Calculated properties

Sn₃Ge₃Si₈ (No. 1), point defect Snᵢ×, 42-atom supercell, elemental reference states / HSE (remark: doubtful: it includes the strain energy of another functional's geometry) / formation energy E_f: 3.78 eV
PtAlO₄ (No. 109), point defect V_Al×, 24-atom supercell, elemental reference states / GGA-PBEsol / formation energy E_f: 11.59 eV
MgCd₂Se₂Te (No. 156), point defect Hᵢ×, 24-atom supercell, elemental reference states / r2SCAN+rVV10 (remark: doubtful: it includes the strain energy of another functional's geometry) / formation energy E_f: 2.08 eV
YPd₂Si (No. 194), point defect Pdᵢ×, 32-atom supercell, elemental reference states / r²SCAN / formation energy E_f: -0.26 eV
Si₃GeSn₂ (No. 156), point defect V_Si× (site 6 of 6), 36-atom supercell, elemental reference states / PET-MAD-S 1.6 (machine-learned potential) (remark: doubtful: a label or description may not fit the structure that was computed) / formation energy E_f: 1.57 eV
FePd₇ (No. 139), point defect V_Pd× (next to 2 Fe and 10 Pd), Fe-rich limit, 32-atom supercell / r²SCAN / formation energy E_f: 1.32 eV
MgRh₂NiN (No. 123), point defect V_N×, 30-atom supercell, elemental reference states / GGA-PBEsol / formation energy E_f: -0.02 eV
ordered Sn₀.₁₂₅Ge₀.₈₇₅Se (No. 6), point defect V_Se× (site 5 of 8), 32-atom supercell, elemental reference states / r2SCAN+rVV10 / formation energy E_f: 2.24 eV